Simulation summary

Crystal & Space group & Theory & Result \\
\hline
thallium tungsten bromide (Tl₂WBr₆) & Fm-3m & vdW-DF3-opt1 & computed energy band gap 0.00 eV \\
intermetallic UAgSn & P6₃/mmc & PBEsol & C13 65.39 GPa; C33 155.2 GPa; C44 64.16 GPa; largest local magnetic moment (spin contribution) 2.271 μ_B; ν_VRH 0.303; vL (polycrystal) 3.670 km s⁻¹ \\